{"formula": "reaction Mo3Si(s) + MoO2Cl2(g) → MoCl2(s) + SiO2(s) + 3 Mo(s)", "xc": "optB88-vdW//rev-vdW-DF2", "remark": "this method missed its lab check, putting depositions too far uphill", "electronic contribution to the reaction energy [eV]": -4.03, "reaction free energy at 200 °C with each gas at 1 bar [eV]": -2.81, "reaction free energy at 300 °C with each gas at 1 bar [eV]": -2.58, "reaction free energy at 400 °C with each gas at 1 bar [eV]": -2.35}
{"formula": "reaction 3 Rh(acac)(CO)2(g) + 4 SiH3CH3(g) → Rh3Si4(s) + 3 CH3CCH(g) + 3 CH2CO(g) + 9 CO(g) + 12 H2(g) + CH3(g)", "case": "acac: acetylacetonate", "xc": "optB88-vdW//rev-vdW-DF2", "remark": "this method missed its lab check, putting depositions too far uphill", "electronic contribution to the reaction energy [eV]": 17.70, "reaction free energy at 200 °C with each gas at 1 bar [eV]": 1.48, "reaction free energy at 300 °C with each gas at 1 bar [eV]": -1.37, "reaction free energy at 400 °C with each gas at 1 bar [eV]": -4.23}
{"formula": "reaction Mo(N(CH3)2)4(g) + 3 (CH3)3CNH2(g) → Mo(s) + 3 CH3C(CH2)CH3(g) + HN(CH3)2(g) + 6 HCN(g) + 10 H2(g)", "xc": "RPBE//rev-vdW-DF2", "remark": "this method missed its lab check, putting depositions too far uphill", "electronic contribution to the reaction energy [eV]": 11.51, "reaction free energy at 200 °C with each gas at 1 bar [eV]": -1.94, "reaction free energy at 300 °C with each gas at 1 bar [eV]": -4.19, "reaction free energy at 400 °C with each gas at 1 bar [eV]": -6.46}
{"formula": "reaction CoCp2(g) + AlI3(g) + 5 H2(g) → CoAl(s) + 2 CH3CHCH2(g) + 2 C2H4(g) + 3/2 I2(g)", "xc": "r²SCAN+rVV10//rev-vdW-DF2", "remark": "this method missed its lab check, putting depositions too far uphill", "electronic contribution to the reaction energy [eV]": -0.34, "reaction free energy at 200 °C with each gas at 1 bar [eV]": 0.85, "reaction free energy at 300 °C with each gas at 1 bar [eV]": 0.92, "reaction free energy at 400 °C with each gas at 1 bar [eV]": 1.02}
{"formula": "reaction 3 Mo(CO)6(g) + 2 Si2Cl6(g) → Mo3Si(s) + 3 SiCl4(g) + 18 CO(g)", "xc": "RPBE//rev-vdW-DF2", "remark": "this method missed its lab check, putting depositions too far uphill", "electronic contribution to the reaction energy [eV]": 12.17, "reaction free energy at 200 °C with each gas at 1 bar [eV]": 0.38, "reaction free energy at 300 °C with each gas at 1 bar [eV]": -1.85, "reaction free energy at 400 °C with each gas at 1 bar [eV]": -4.05}
{"formula": "reaction Ru(Me-amd)2(CO)2(g) + 1/8 chd(g) → Ru(s) + 2 CH3NC(CH3)NCH2(g) + 2 CO(g) + 3/4 CH4(g)", "case": "Me-amd: N,N'-dimethylacetamidinate, chd: 1,3-cyclohexadiene", "xc": "r²SCAN+rVV10//rev-vdW-DF2", "remark": "this method missed its lab check, putting depositions too far uphill", "electronic contribution to the reaction energy [eV]": 4.13, "reaction free energy at 200 °C with each gas at 1 bar [eV]": 1.22, "reaction free energy at 300 °C with each gas at 1 bar [eV]": 0.68, "reaction free energy at 400 °C with each gas at 1 bar [eV]": 0.15}
{"formula": "the reaction 2 Ni(iPr-dad)2(g) + SiCl4(g) + 2 H2(g) → Ni2Si(s) + 4 iPr-dad(g) + 4 HCl(g)", "case": "iPr-dad: 1,4-diisopropyl-1,4-diazabutadiene", "xc": "rev-vdW-DF2", "remark": "this method missed its lab check, putting depositions too far uphill", "electronic contribution to the reaction energy [eV]": 3.00, "reaction free energy at 200 °C with each gas at 1 bar [eV]": -0.11, "reaction free energy at 300 °C with each gas at 1 bar [eV]": -0.73, "reaction free energy at 400 °C with each gas at 1 bar [eV]": -1.34}
{"formula": "the reaction 1/3 Al(C2H5)3(g) + IrCl(CO)3(g) → Ir(s) + 1/3 AlCl3(g) + 1/2 C2H4(g) + 1/2 C2H6(g) + 3 CO(g)", "xc": "optB88-vdW//rev-vdW-DF2", "remark": "this method missed its lab check, putting depositions too far uphill", "electronic contribution to the reaction energy [eV]": 0.99, "reaction free energy at 200 °C with each gas at 1 bar [eV]": -1.08, "reaction free energy at 300 °C with each gas at 1 bar [eV]": -1.48, "reaction free energy at 400 °C with each gas at 1 bar [eV]": -1.86}
{"formula": "the reaction 1/2 [Cu(Me-amd)]2(g) → Cu(s) + CH3CHNCH3(g) + HCN(g) + 1/2 H2(g)", "case": "Me-amd: N,N'-dimethylacetamidinate", "xc": "RPBE//rev-vdW-DF2", "remark": "this method missed its lab check, putting depositions too far uphill", "electronic contribution to the reaction energy [eV]": 0.99, "reaction free energy at 200 °C with each gas at 1 bar [eV]": -0.76, "reaction free energy at 300 °C with each gas at 1 bar [eV]": -1.07, "reaction free energy at 400 °C with each gas at 1 bar [eV]": -1.38}
{"formula": "reaction 28 TiAl(s) + Al(C2H5)3(g) → 29/2 TiAl2(s) + 15/2 TiH2(s) + 6 TiC(s)", "xc": "optB88-vdW//rev-vdW-DF2", "remark": "this method missed its lab check, putting depositions too far uphill", "electronic contribution to the reaction energy [eV]": -17.31, "reaction free energy at 200 °C with each gas at 1 bar [eV]": -15.91, "reaction free energy at 300 °C with each gas at 1 bar [eV]": -15.38, "reaction free energy at 400 °C with each gas at 1 bar [eV]": -14.88}
{"formula": "reaction Ti(N(CH3)2)3Cp(g) + 2 [AlCl3]2(g) + 13/2 H2(g) → Al3Ti(s) + AlHCl2(g) + 3 CH3NCH2(g) + 5/2 C2H4(g) + 10 HCl(g)", "xc": "rev-vdW-DF2", "remark": "this method missed its lab check, putting depositions too far uphill", "electronic contribution to the reaction energy [eV]": 17.10, "reaction free energy at 200 °C with each gas at 1 bar [eV]": 11.30, "reaction free energy at 300 °C with each gas at 1 bar [eV]": 10.15, "reaction free energy at 400 °C with each gas at 1 bar [eV]": 9.02}
{"formula": "reaction Ni(dmap)2(g) + 3 SiH2I2(g) → NiSi2(s) + CH3N(CH3)CH2C(CH3)O(g) + CH3CHCH2(g) + CH3NCH2(g) + SiI2(g) + H2(g) + H2O(g) + 4 HI(g)", "case": "dmap: 1-dimethylamino-2-propoxide", "xc": "RPBE//rev-vdW-DF2", "remark": "this method missed its lab check, putting depositions too far uphill", "electronic contribution to the reaction energy [eV]": 2.84, "reaction free energy at 200 °C with each gas at 1 bar [eV]": -2.27, "reaction free energy at 300 °C with each gas at 1 bar [eV]": -3.21, "reaction free energy at 400 °C with each gas at 1 bar [eV]": -4.17}
{"formula": "reaction 3 Ir(C2H4)2Cp(g) + 5/2 Si2H6(g) → Ir3Si5(s) + 3 CpH(g) + 6 C2H4(g) + 6 H2(g)", "xc": "optB88-vdW//rev-vdW-DF2", "remark": "this method missed its lab check, putting depositions too far uphill", "electronic contribution to the reaction energy [eV]": -5.94, "reaction free energy at 200 °C with each gas at 1 bar [eV]": -12.10, "reaction free energy at 300 °C with each gas at 1 bar [eV]": -13.30, "reaction free energy at 400 °C with each gas at 1 bar [eV]": -14.49}
{"formula": "reaction 8 Al3Sc(s) + Sc(MeCp)3(g) → 6 Al4C3(s) + 9 ScH2(s) + 3/2 H2(g)", "xc": "RPBE//rev-vdW-DF2", "remark": "this method missed its lab check, putting depositions too far uphill", "electronic contribution to the reaction energy [eV]": -1.08, "reaction free energy at 200 °C with each gas at 1 bar [eV]": -1.73, "reaction free energy at 300 °C with each gas at 1 bar [eV]": -1.36, "reaction free energy at 400 °C with each gas at 1 bar [eV]": -1.01}
{"formula": "reaction 2 RhAl(s) + [RhCl3]2(g) → 2 AlCl3(s) + 4 Rh(s)", "xc": "RPBE//rev-vdW-DF2", "remark": "this method missed its lab check, putting depositions too far uphill", "electronic contribution to the reaction energy [eV]": -4.90, "reaction free energy at 200 °C with each gas at 1 bar [eV]": -3.49, "reaction free energy at 300 °C with each gas at 1 bar [eV]": -3.21, "reaction free energy at 400 °C with each gas at 1 bar [eV]": -2.94}
{"formula": "reaction Ir(s) + O2(g) → IrO2(s)", "xc": "RPBE//rev-vdW-DF2", "remark": "not checked against measurements", "electronic contribution to the reaction energy [eV]": -1.80, "reaction free energy at 200 °C with each gas at 1 bar [eV]": -0.80, "reaction free energy at 300 °C with each gas at 1 bar [eV]": -0.61, "reaction free energy at 400 °C with each gas at 1 bar [eV]": -0.41}
{"formula": "reaction TaCp(CO)4(g) + 5/2 SiH2Cl2(g) → TaSi2(s) + 1/2 SiCl2(g) + 5/2 C2H2(g) + 4 CO(g) + 1/2 H2(g) + 4 HCl(g)", "xc": "RPBE//rev-vdW-DF2", "remark": "this method missed its lab check, putting depositions too far uphill", "electronic contribution to the reaction energy [eV]": 10.38, "reaction free energy at 200 °C with each gas at 1 bar [eV]": 4.37, "reaction free energy at 300 °C with each gas at 1 bar [eV]": 3.23, "reaction free energy at 400 °C with each gas at 1 bar [eV]": 2.10}
{"formula": "reaction RuF5(g) + 7 [Al(CH3)2Cl]2(g) → RuAl2(s) + 5 Al(CH3)2F(g) + 7 Al(CH3)Cl2(g) + 11 CH3(g)", "xc": "rev-vdW-DF2", "remark": "this method missed its lab check, putting depositions too far uphill", "electronic contribution to the reaction energy [eV]": 16.35, "reaction free energy at 200 °C with each gas at 1 bar [eV]": 3.66, "reaction free energy at 300 °C with each gas at 1 bar [eV]": 1.33, "reaction free energy at 400 °C with each gas at 1 bar [eV]": -0.97}
{"formula": "the reaction Rh(C2H4)2Cp(g) + 20 O3(g) → Rh(s) + 9 CO2(g) + 9/2 H2(g) + 20 O2(g) + 2 H2O(g)", "xc": "optB88-vdW//rev-vdW-DF2", "remark": "this method missed its lab check, putting depositions too far uphill", "electronic contribution to the reaction energy [eV]": -68.49, "reaction free energy at 200 °C with each gas at 1 bar [eV]": -78.33, "reaction free energy at 300 °C with each gas at 1 bar [eV]": -80.30, "reaction free energy at 400 °C with each gas at 1 bar [eV]": -82.23}
{"formula": "the reaction RhH(PF3)4(g) + 2 SiH2I2(g) → RhSi(s) + SiI4(g) + 4 PF3(g) + 5/2 H2(g)", "xc": "RPBE//rev-vdW-DF2", "remark": "this method missed its lab check, putting depositions too far uphill", "electronic contribution to the reaction energy [eV]": 0.09, "reaction free energy at 200 °C with each gas at 1 bar [eV]": -3.07, "reaction free energy at 300 °C with each gas at 1 bar [eV]": -3.66, "reaction free energy at 400 °C with each gas at 1 bar [eV]": -4.25}
{"formula": "reaction 4 RuAl(s) + [Al(N(CH3)2)3]2(g) → 6 AlN(s) + 4 Ru(s) + 3 C(s) + 9 CH4(g)", "xc": "rev-vdW-DF2", "remark": "this method missed its lab check, putting depositions too far uphill", "electronic contribution to the reaction energy [eV]": -13.65, "reaction free energy at 200 °C with each gas at 1 bar [eV]": -18.98, "reaction free energy at 300 °C with each gas at 1 bar [eV]": -19.92, "reaction free energy at 400 °C with each gas at 1 bar [eV]": -20.84}
{"formula": "reaction Ru(acac)2(CO)2(g) + 6 Al(CH3CH(CH2)CH3)3(g) → RuAl6(s) + 2 CH3CCC(CH3)O(g) + 7 CH3CH(CH3)CH3(g) + 11 CH3C(CH2)CH3(g) + 2 CO(g) + H2(g) + 2 H2O(g)", "case": "acac: acetylacetonate", "xc": "RPBE//rev-vdW-DF2", "remark": "this method missed its lab check, putting depositions too far uphill", "electronic contribution to the reaction energy [eV]": 1.63, "reaction free energy at 200 °C with each gas at 1 bar [eV]": -12.97, "reaction free energy at 300 °C with each gas at 1 bar [eV]": -15.77, "reaction free energy at 400 °C with each gas at 1 bar [eV]": -18.55}
{"formula": "the reaction 27/2 NiSi(s) + NiCp(NO)(g) → 29/4 Ni2Si(s) + 1/4 Si3N4(s) + 1/2 SiO2(s) + 5 SiC(s) + 5/2 H2(g)", "xc": "optB88-vdW//rev-vdW-DF2", "remark": "this method missed its lab check, putting depositions too far uphill", "electronic contribution to the reaction energy [eV]": -8.98, "reaction free energy at 200 °C with each gas at 1 bar [eV]": -9.77, "reaction free energy at 300 °C with each gas at 1 bar [eV]": -9.84, "reaction free energy at 400 °C with each gas at 1 bar [eV]": -9.90}
{"formula": "the reaction 2 RuCl4(g) + 7/3 Si3H8(g) → Ru2Si3(s) + 4 SiCl2(g) + 28/3 H2(g)", "xc": "rev-vdW-DF2", "remark": "this method missed its lab check, putting depositions too far uphill", "electronic contribution to the reaction energy [eV]": -8.61, "reaction free energy at 200 °C with each gas at 1 bar [eV]": -13.83, "reaction free energy at 300 °C with each gas at 1 bar [eV]": -14.81, "reaction free energy at 400 °C with each gas at 1 bar [eV]": -15.78}
{"formula": "reaction 9 Cu(P(CH3)3)Cp(g) + 13 [Al(CH3)2Cl]2(g) → Cu9Al4(s) + 9 AlCp(g) + 13 Al(CH3)Cl2(g) + 9 P(CH3)3(g) + 39 CH3(g)", "xc": "optB88-vdW//rev-vdW-DF2", "remark": "this method missed its lab check, putting depositions too far uphill", "electronic contribution to the reaction energy [eV]": 89.49, "reaction free energy at 200 °C with each gas at 1 bar [eV]": 51.36, "reaction free energy at 300 °C with each gas at 1 bar [eV]": 44.47, "reaction free energy at 400 °C with each gas at 1 bar [eV]": 37.70}
{"formula": "reaction 1/3 Ru(s) + RuH2(PF3)4(g) → 2/3 Ru2P(s) + 10/3 PF3(g) + 2 HF(g)", "xc": "rev-vdW-DF2", "remark": "this method missed its lab check, putting depositions too far uphill", "electronic contribution to the reaction energy [eV]": 2.17, "reaction free energy at 200 °C with each gas at 1 bar [eV]": -1.12, "reaction free energy at 300 °C with each gas at 1 bar [eV]": -1.77, "reaction free energy at 400 °C with each gas at 1 bar [eV]": -2.41}
{"formula": "the reaction Ti(CH3)Cl3(g) + 7/4 Si2H6(g) → TiSi2(s) + 3/2 SiCl2(g) + 19/4 H2(g) + CH4(g)", "xc": "RPBE//rev-vdW-DF2", "remark": "this method missed its lab check, putting depositions too far uphill", "electronic contribution to the reaction energy [eV]": 0.92, "reaction free energy at 200 °C with each gas at 1 bar [eV]": -1.50, "reaction free energy at 300 °C with each gas at 1 bar [eV]": -1.97, "reaction free energy at 400 °C with each gas at 1 bar [eV]": -2.44}
{"formula": "reaction MoO2Br2(g) + 5 SiH3CH3(g) → MoSi2(s) + SiBr2(g) + 2 SiO(g) + 15/2 H2(g) + 5 CH3(g)", "xc": "optB88-vdW//rev-vdW-DF2", "remark": "this method missed its lab check, putting depositions too far uphill", "electronic contribution to the reaction energy [eV]": 12.63, "reaction free energy at 200 °C with each gas at 1 bar [eV]": 5.95, "reaction free energy at 300 °C with each gas at 1 bar [eV]": 4.75, "reaction free energy at 400 °C with each gas at 1 bar [eV]": 3.54}
{"formula": "reaction Ni(iPr-amd)2(g) → Ni(s) + 2 CH3CH(CH3)NCHCH3(g) + 2 CH3CN(g) + C2H4(g) + H2(g)", "case": "iPr-amd: N,N'-diisopropylacetamidinate", "xc": "r²SCAN+rVV10//rev-vdW-DF2", "remark": "this method missed its lab check, putting depositions too far uphill", "electronic contribution to the reaction energy [eV]": 3.69, "reaction free energy at 200 °C with each gas at 1 bar [eV]": -0.92, "reaction free energy at 300 °C with each gas at 1 bar [eV]": -1.76, "reaction free energy at 400 °C with each gas at 1 bar [eV]": -2.58}
{"formula": "reaction 2 RuAl(s) + Al(CH3CH(CH2)CH3)3(g) → Ru2Al3(s) + 21/4 C(s) + 27/4 CH4(g)", "xc": "RPBE//rev-vdW-DF2", "remark": "this method missed its lab check, putting depositions too far uphill", "electronic contribution to the reaction energy [eV]": -3.77, "reaction free energy at 200 °C with each gas at 1 bar [eV]": -7.59, "reaction free energy at 300 °C with each gas at 1 bar [eV]": -8.30, "reaction free energy at 400 °C with each gas at 1 bar [eV]": -8.98}
{"formula": "reaction Nb(N(CH3)2)5(g) + 2 SiH4(g) → NbSi2(s) + 5 HCN(g) + 13/2 H2(g) + 5 CH4(g)", "xc": "optB88-vdW//rev-vdW-DF2", "remark": "this method missed its lab check, putting depositions too far uphill", "electronic contribution to the reaction energy [eV]": 5.35, "reaction free energy at 200 °C with each gas at 1 bar [eV]": -4.97, "reaction free energy at 300 °C with each gas at 1 bar [eV]": -6.83, "reaction free energy at 400 °C with each gas at 1 bar [eV]": -8.69}
{"formula": "reaction 5 Rh(acac)(CO)2(g) + 3 SiHCl3(g) + 11/2 H2(g) → Rh5Si3(s) + 5 CH3CCH(g) + 5 CH2CO(g) + 10 CO(g) + 9 HCl(g) + 5 H2O(g)", "case": "acac: acetylacetonate", "xc": "r²SCAN+rVV10//rev-vdW-DF2", "remark": "this method missed its lab check, putting depositions too far uphill", "electronic contribution to the reaction energy [eV]": 24.66, "reaction free energy at 200 °C with each gas at 1 bar [eV]": 7.90, "reaction free energy at 300 °C with each gas at 1 bar [eV]": 4.68, "reaction free energy at 400 °C with each gas at 1 bar [eV]": 1.50}